DFT results

Formula, Symmetry, System, Theory, Relative volume change [%]
ScZrTaO6, P42nm, at 20 GPa, DFT-r2SCAN, -7.631
Ge₃Si₄C₃, R3m, at 3 GPa, DFT-r2SCAN, -2.475